Task: estimate the r2SCAN with HSE06 band edges result for the point defect Mg$_{\mathrm{Sc}}$ in In$_{2}$Sc$_{4}$O$_{9}$ in P$\bar{3}$c1, No. 165 (4d (1/3, 2/3, z) with z = 0.31, growth limit where the defect's ΔH$_{f}$ is lowest) (remark: further charges may be stable).
Answer: formation energy with Fermi level at valence band top (charge +1) 2.53 eV, formation energy with Fermi level at valence band top (charge 0) 1.70 eV and formation energy with Fermi level at valence band top (charge -1) 2.63 eV

Task: estimate the r2SCAN+rVV10 with HSE06 band edges result for the point defect Sn$_{\mathrm{Ca}}$ in Sn$_{2}$CdCaSe$_{4}$ in P2/m, No. 10 (optimal growth conditions for forming the defect) (remark: further charges may be stable).
Answer: formation energy with Fermi level at valence band top (charge +2) 0.74 eV, formation energy with Fermi level at valence band top (charge +1) 0.62 eV and formation energy with Fermi level at valence band top (charge 0) 0.47 eV

Task: estimate the r2SCAN with HSE06 band edges result for the point defect Zr$_{\mathrm{Y}}$ in yttrium oxyfluoride (YOF) in Pnma, No. 62 (optimal growth conditions for forming the defect) (remark: further charges may be stable).
Answer: formation energy with Fermi level at valence band top (charge +1) -3.81 eV and formation energy with Fermi level at valence band top (charge 0) 1.51 eV

Task: estimate the r2SCAN with HSE06 band edges result for the point defect Al$_{\mathrm{Zn}}$ in Zn$_{4}$CdSe$_{5}$ in R3m, No. 160 (lattice site 3a (0 0 0.2), growth environment most favourable for its incorporation).
Answer: formation energy with Fermi level at valence band top (charge +1) -1.17 eV and formation energy with Fermi level at valence band top (charge 0) 0.71 eV

Q: What does r2SCAN with HSE06 band edges give for Zr on Y's site in hexagonal Y2O2S in P-3m1 (in the growth that favours it most)?
A: The formation energy with Fermi level at valence band top (charge +1) is -2.68 eV, the formation energy with Fermi level at valence band top (charge 0) is 0.82 eV and the formation energy with Fermi level at valence band top (charge -1) is 4.94 eV.

Q: What does r2SCAN with HSE06 band edges give for S on P's site in HgP2 in Pna21 (site 4a at 0.01 0.73 0.15, in the growth that favours it most)?
A: The formation energy with Fermi level at valence band top (charge +1) is -0.25 eV and the formation energy with Fermi level at valence band top (charge -1) is 2.57 eV.

Q: What does r2SCAN+rVV10 with HSE06 band edges give for the point defect Al$_{\mathrm{Mg}}$ in Cd$_{3}$MgTe$_{4}$ in P$\bar{4}$3m, No. 215 (optimal growth conditions for forming the defect)?
A: The formation energy with Fermi level at valence band top (charge +1) is -1.10 eV, the formation energy with Fermi level at valence band top (charge 0) is 0.88 eV and the formation energy with Fermi level at valence band top (charge -1) is 3.62 eV.

Task: estimate the r2SCAN with HSE06 band edges result for Ta on Bi's site in BiTa7O19 in P-6c2 (in the growth that favours it most).
Answer: formation energy with Fermi level at valence band top (charge +2) -3.59 eV, formation energy with Fermi level at valence band top (charge +1) -0.06 eV and formation energy with Fermi level at valence band top (charge 0) 4.29 eV